Computed values

Compound  Case  Functional  Remark  Screening component of the substrate-referenced oxygen 1s binding-energy shift [eV]
hydroxylated w-ZnO(0001) with a bridging OH coverage of 5.6 nm⁻²  surface O atom (bonded to H and 2 Zn; donating an H bond to O; 0.2 Å above the adsorbate-free surface's top heavy atom) beside reacted EtOH (split into C2H5O (on Zn) and H (on O)), adsorption density 0.92 nm⁻²  r2SCAN ΔSCF on r2SCAN+rVV10 geometries  the slab has an unscreened polarization field; other products may be lower  0.89